tantalum niobium oxide TaNbO5 (space group Cmcm), at 2 GPa by HSE06@PBE → calculated band gap 3.25 eV
KAg2SbS4 (space group I-42m) by PBE0 → calculated smallest direct gap 2.625 eV